First-principles data

r2SCAN+rVV10 predicts that lutetium-doped ZrO2 in the polar Pca2_1 phase, Lu on 6.25% of cation sites with compensating V_O on 1.56% of O sites ((111) growth plane, -2% biaxial strain, disorder represented by a single quasi-random Zr30Lu2O63 supercell) has an average Bader charge per Lu atom of 2.20 e, an average Bader charge per Zr atom of 2.68 e and an average Bader charge per O atom of -1.35 e. ωB97M-V//ωB97X-D3(BJ) gives the protolytic elimination of HF from TaF5 + HI to form TaF4I in the gas phase (remark: this method missed its lab check on activation energies; the saddle lies below the separated products) a ΔH‡ (298 K, singlet path, vs. separated reactants) of 36.1 kJ/mol. r2SCAN-D4//ωB97X-D3(BJ) gives gaseous AuBr (name: gold monobromide) (remark: not checked against measurements; includes a large, rough spin-orbit shift) an IP_vert of 9.77 eV and an IE_ad of 9.78 eV. HSE predicts that B on O's site in monoclinic HfO2 (P21/c) (on the 4e site with 3 Hf + 1 O neighbours at a mean 2.19 Å, with the pure elements as reservoirs) (remark: an unsure finite-size correction; not checked against measurements) has a defect formation energy E^f for a mid-gap Fermi level of 5.45 eV, a favored charge state for the Fermi level at the gap center of 5 e and a formation energy (charge +5, Fermi level at VBM) of -8.76 eV. transition-state theory on rev-vdW-DF2//r2SCAN+rVV10 gives the reaction Ru(PhEt)(Et-chd) → Ru(PhEt)* + Et-chd* (Ru(PhEt)(Et-chd) = (1-ethyl-1,4-cyclohexadiene)(ethylbenzene)ruthenium) at a full inhibitor layer of acetic acid (bound by AcOH → C2H3O2* + ½ H2; 5.6 per nm²) on bare TiN(100) (1.78 nm² cell, gas at 10 Pa) (remark: not checked against measurements; a structure isn't fully relaxed; from a constrained structure, not a true saddle; its electronic state is in doubt; with estimated vibrations) an Arrhenius parameter Ea for the rate constant from the adsorbed state at 250 °C of 5.26 eV and a common logarithm of the forward reaction rate coefficient (per second, from the adsorbed state) at 250 °C of -36.8. r²SCAN gives Si3Ge (P-4m2) with As on 0.694% of the Si sites (2.5×10²⁰ cm⁻³) (ordered alloy, periodic array of neutral dopants, site beside 2 Si and 2 Ge, at the undoped r2SCAN lattice, site symmetry mm2, no spin-orbit coupling) (remark: not checked against measurements; another form is close in energy, and other methods may prefer it; the sampled k-points may miss some valleys) a penetration of the Fermi level into the conduction band of 0.251 eV. GGA-PBEsol predicts that atomic oxygen adsorbed on the (0001) surface of Ru (P6_3/mmc, No. 194) (stepped (01-19), unreconstructed, step type: A (close-packed, square microfacet), step sequence: alternating A/B, avg. terrace width: 10.5 Å, O line density: 1 per 8.1 Å of step, O site: step, bonded neighbors: 1 Ru (step edge)) has a height relative to the unrelaxed step edge of 1.43 Å, a lateral offset from the unrelaxed step edge toward the lower terrace of 0.85 Å and a shortest oxygen-ruthenium distance of 1.70 Å. transition-state theory on HSE06-D3(BJ)//r2SCAN+rVV10 (no better than guessing on published processes) predicts that the initial uptake of WCl5 with no inhibitor on (100) face of Cu2O with 5.6 bridging OH groups per square nanometer, as a model of natively oxidized copper, against amorphous SiO2 with 4.1 OH groups per square nanometer (precursor partial pressure 10 Pa) (remark: r2SCAN+rVV10 missed its lab check on sticking probabilities; first steps on ideal surfaces, not a film's selectivity; one patch of a glass that a learned potential made; the slab has a lower form; this approach missed its lab check on selectivity) has an orders of magnitude in uptake-rate ratio, oxidized Cu over SiO2, at 250 °C of 0.1, an orders of magnitude in uptake-rate ratio, oxidized Cu over SiO2, at 400 °C of 0.6 and an orders of magnitude in uptake-rate ratio, oxidized Cu over SiO2, at 550 °C of 1.1. r2SCAN+rVV10//rev-vdW-DF2 predicts that CH2CHCH2 adsorbed on Si-terminated PtSi(011) (axes b < a < c) (remark: the same calculation in rev-vdW-DF2 missed its lab check) has a formation energy referenced to gas-phase CH4 and H2 of 1.74 eV. PBEsol at r2SCAN's lattice predicts that the Zr–H complex (Zr_Al–H_i) in corundum (Al2O3) (charge -1, C3 symmetry, local vibrational mode: the 2nd highest of 2, 2-fold degenerate) has a harmonic vibrational frequency of 1129 cm^-1. r²SCAN predicts that an H atom (neighbours In at 2.20 Å (which has 6 O); nearest O at 2.30 and 2.39 Å) with the most spin in its sphere at interstitial H (charge 0; as H on metal; nearest metals In at 2.2 Å, In at 2.6 Å, Ga at 2.6 Å, In at 2.7 Å and In at 3.0 Å) in amorphous oxide with a metal composition of In:Ga:Zn = 4:1:1 (remark: a learned potential made the glass; the structure isn't a minimum in HSE06; this form is never the stable one in HSE06) has an isotropic hyperfine coupling a_iso(¹H) of 1127 MHz, a weakest principal hyperfine coupling to the hydrogen-1 nucleus of 1126 MHz, a second-strongest principal hyperfine coupling to the hydrogen-1 nucleus of 1127 MHz and a principal ¹H hyperfine coupling constant of greatest magnitude of 1129 MHz. r2SCAN on r2SCAN+rVV10 geometries predicts that reacted Si2H6 (split into H2Si2 (on Ir) and 4 × H (on Ir)) on uncovered (111) face of iridium (coverage 0.98 × 10¹⁴ cm⁻²) (remark: other products may be lower) has an adsorbate-modified work function of 4.61 eV. ωB97X-D3(BJ) gives gaseous PtH(CH3)2(NH2)(CO) (remark: a species has a lower, rearranged form) a net dipole moment of 1.15 D. r2SCAN on r2SCAN+rVV10 geometries gives a C atom (in C6H14N; bonded to 3 H and C; one of 4 alike) of the adsorbed product of the step SiH3(NiPr2) → SiH3* + NiPr2* on uncovered (110) face of molybdenum (coverage 0.89 × 10¹⁴ cm⁻²) (remark: the product may have lower forms) a Q_Bader of C (ground state) of 0.02 e, a Bader charge of C with the core hole (hole charge included) of -1.12 e, an extra electrons in the adsorbate's Bader volumes with the core hole relative to the ground state (overestimate of charge transfer) of 0.56 and an initial-state ΔBE(C 1s) range across like atoms (max − min) of 0.06 eV. CCSD(T)//ωB97X-D3(BJ) gives cleavage of the HOPHO2–H bond in gas-phase H3PO3 (parent molecule: phosphonic acid) (remark: not checked against measurements) a bond cleavage energy at 0 K of 4.96 eV. RPBE//rev-vdW-DF2 gives SiH3I(ads) → SiH2I(ads) + H(ads) on Si-terminated NbSi2(10-12) (remark: it probably has a faster way to split; the saddle is mainly another motion than the bond's breaking) a transition-state energy relative to the gas-phase reactant of 0.39 eV. LAK on r2SCAN geometries gives an O atom (bonded to 2 In and 2 Zn; 3.85 Å from the defect) at interstitial H (charge -1; as a hydroxyl; nearest metals Ga at 2.3 Å, Zn at 2.4 Å, Zn at 2.5 Å, Ga at 2.6 Å and In at 2.8 Å) in amorphous oxide with a metal composition of In:Ga:Zn = 1:1:2 (remark: such values missed their lab check; a learned potential made the glass; metals trap two of the electrons, and in HSE06 such forms are almost never as stable as charge +1; includes a lasting rearrangement of the glass) an electric quadrupole coupling constant C_Q of the O-17 nucleus of -2.00 MHz. r2SCAN+rVV10 predicts that a 3-atom Cu cluster on bare wurtzite ZnO(10-10) (lowest heaped or upright form) has a shortest Cu-Cu distance in the cluster of 2.26 Å, a d_min to surface O of 1.89 Å, a sum of the Bader charges of the cluster atoms of 0.64 e, a cluster-projected net spin moment, Hirshfeld scheme of 0.0 μ_B and an energy to detach the cluster from the support with its shape held frozen (positive if bound) of 3.80 eV. ωB97X-D3(BJ) predicts that gaseous GeClBr3 (name: tribromochlorogermane) has a net atomic charge of germanium in the Hirshfeld scheme of 0.35 e, a net atomic charge of chlorine in the Hirshfeld scheme of -0.11 e and a per-atom Br Hirshfeld charge of -0.08 e. transition-state theory with Eckart tunneling on PW6B95-D3(BJ)//ωB97X-D3(BJ) predicts that the gas-phase protolysis Rh(acac)3 + HCl → Rh(acac)2Cl + Hacac (Hacac: acetylacetone (enol), acac: acetylacetonate) (remark: the same calculation in ωB97M-V missed its lab check on rates) has a base-10 logarithm of the limiting high-pressure rate constant k∞ in cm³ molecule⁻¹ s⁻¹ at 100 °C of -26.4, a base-10 logarithm of the limiting high-pressure rate constant k∞ in cm³ molecule⁻¹ s⁻¹ at 200 °C of -23.6, a base-10 logarithm of the limiting high-pressure rate constant k∞ in cm³ molecule⁻¹ s⁻¹ at 300 °C of -21.7 and a base-10 logarithm of the limiting high-pressure rate constant k∞ in cm³ molecule⁻¹ s⁻¹ at 400 °C of -20.4. RPBE//rev-vdW-DF2 predicts that the surface step Pt(CH3)* + H* → Pt* + CH4* on the Pt(111) surface (remark: the saddle is only one stage's, and another may be higher; DFT didn't follow the whole path) has an activation barrier from reactants adsorbed at infinite separation of 0.35 eV. binary-encounter-Bethe (BEB) theory on Hartree-Fock orbitals with an ωB97M-V threshold gives gaseous MgCl(SMe) (name: chloro(methanethiolato)magnesium) (remark: not checked against measurements) an electron-impact ionization rate constant (Maxwellian EEDF, Te = 2 eV) of 5.1e-16 m³/s, an electron-impact ionization rate constant (Maxwellian EEDF, Te = 3 eV) of 3.7e-15 m³/s, an electron-impact ionization rate constant (Maxwellian EEDF, Te = 5 eV) of 2.2e-14 m³/s and an electron-impact ionization rate constant (Maxwellian EEDF, Te = 10 eV) of 1e-13 m³/s. PBE0-D3(BJ)//ωB97X-D3(BJ) gives the polar dissociation of an isolated B(CF3)2 molecule to B(CF3)⁻ and CF3⁺ by electron impact (remark: not checked against measurements) a thermodynamic energy threshold E_thr at 0 K of 11.33 eV. PBEsol ΔSCF on r2SCAN+rVV10 geometries gives a Ga atom (bonded to C, and to 3 Cu of the surface) of intact adsorbed GaMe on uncovered (111) face of copper (coverage 1.14 × 10¹⁴ cm⁻²) (remark: not checked against measurements) a core-level Ga 2p3/2 binding-energy shift (relative to Ga bonded to C in gaseous GaMe, after adding the adsorbate-free surface's work function) of -2.81 eV.